compound	symmetry	case	method	remark	result
monoclinic HfNi₃Si₄	No. 6	biaxial ε_∥ = -1.5%, (010) plane	r²SCAN	-	average DOS within approximately ±0.2 eV of the Fermi level 0.387 states/eV per atom; strain energy 5.417 meV atom⁻¹; mean in-plane normal stress in the tension-positive convention -4.114 GPa
tetragonal Ti₂Ta₅	No. 139	-	r2SCAN+rVV10	-	average DOS within approximately ±0.2 eV of the Fermi level 1.588 states/eV per atom
SrCaMg2Zn2Ge4	C222	-1% uniaxial strain along [001]	GGA-PBEsol	doubtful	average DOS within approximately ±0.2 eV of the Fermi level 0.363 states/eV per atom
HfIr6Sn	P4/mmm	-	GGA-PBEsol	-	average DOS within approximately ±0.2 eV of the Fermi level 0.765 states/eV per atom
tetragonal CaAg₆Si₂	No. 123	-	WC	-	average DOS within approximately ±0.2 eV of the Fermi level 0.294 states/eV per atom
HfCr3Al2C2	P3m1	-	r2SCAN+rVV10	-	average DOS within approximately ±0.2 eV of the Fermi level 0.571 states/eV per atom
tetragonal SrNiGa₆	No. 123	-	optB88-vdW	-	average DOS within approximately ±0.2 eV of the Fermi level 0.341 states/eV per atom
orthorhombic VNi₅	No. 65	-	N12	-	average DOS within approximately ±0.2 eV of the Fermi level 1.020 states/eV per atom
monoclinic ZrTe₃	No. 11	-	HSE	-	average DOS within approximately ±0.2 eV of the Fermi level 0.229 states/eV per atom
Zr5In2Sn	I4/mmm	-	vdW-DF-cx	-	average DOS within approximately ±0.2 eV of the Fermi level 0.896 states/eV per atom
orthorhombic Nb₃W₃Mo₂	No. 35	[100] axis strained uniaxially by +3%	GGA-PBEsol	-	average DOS within approximately ±0.2 eV of the Fermi level 0.585 states/eV per atom; strain energy 14.41 meV atom⁻¹; longitudinal stress in uniaxial tension (+) or compression (−) 9.358 GPa
TaPd7	C2/m	-	LDA	-	average DOS within approximately ±0.2 eV of the Fermi level 0.616 states/eV per atom
W2SnS6	P3m1	-	r2SCAN+D3(BJ)	-	average DOS within approximately ±0.2 eV of the Fermi level 0.044 states/eV per atom
HfNbV2N4	P4/mmm	-	GGA-PBEsol	-	average DOS within approximately ±0.2 eV of the Fermi level 0.719 states/eV per atom; spin polarization around the Fermi energy 21.25 %; maximum local spin moment 0.521 μ_B
delafossite PdCoO₂	No. 166	[0001] axis strained uniaxially by -2%	r2SCAN+SOC	-	average DOS within approximately ±0.2 eV of the Fermi level 0.115 states/eV per atom
monoclinic TaCo₅	No. 12	-	PBEsol+SOC	-	average DOS within approximately ±0.2 eV of the Fermi level 1.182 states/eV per atom; maximum local spin moment 1.354 μ_B; magnitude of the largest atomic orbital magnetic moment 0.065 μ_B
monoclinic ScCrW₄	No. 8	-	HSE	-	average DOS within approximately ±0.2 eV of the Fermi level 0.545 states/eV per atom
monoclinic V₂InO₆	No. 12	-	optB88-vdW	-	average DOS within approximately ±0.2 eV of the Fermi level 0.331 states/eV per atom; spin polarization around the Fermi energy 94.81 %; maximum local spin moment 0.492 μ_B
rhombohedral InB₄N₂Sb₃	No. 160	-	r²SCAN	-	average DOS within approximately ±0.2 eV of the Fermi level 0.162 states/eV per atom
rhombohedral Fe₃Ni₄	No. 146	-	r²SCAN	doubtful: the average over energy may be far from the value at the Fermi level itself, and can even change the other way	average DOS within approximately ±0.2 eV of the Fermi level 0.794 states/eV per atom
orthorhombic WAs	No. 62	biaxial ε_∥ = +1%, (001) plane	GGA-PBEsol	-	average DOS within approximately ±0.2 eV of the Fermi level 0.452 states/eV per atom; strain energy 2.468 meV atom⁻¹; mean in-plane normal stress in the tension-positive convention 2.364 GPa
LaPtIn4Ga2	P4/mmm	+3% biaxial strain in the (001) plane	GGA-PBEsol	-	average DOS within approximately ±0.2 eV of the Fermi level 0.351 states/eV per atom; strain energy 12.79 meV atom⁻¹; mean in-plane normal stress in the tension-positive convention 2.910 GPa
tetragonal Ir₄CoAl₅	No. 123	biaxial ε_∥ = +2.4%, (001) plane	r²SCAN	-	average DOS within approximately ±0.2 eV of the Fermi level 0.184 states/eV per atom; spin polarization around the Fermi energy 21.12 %; maximum local spin moment 0.821 μ_B; mean in-plane normal stress in the tension-positive convention 9.983 GPa
rhombohedral ZnP₂	No. 160	-	rSCAN	-	average DOS within approximately ±0.2 eV of the Fermi level 0.302 states/eV per atom; average electron speed at the Fermi level 9.839 10⁵ m/s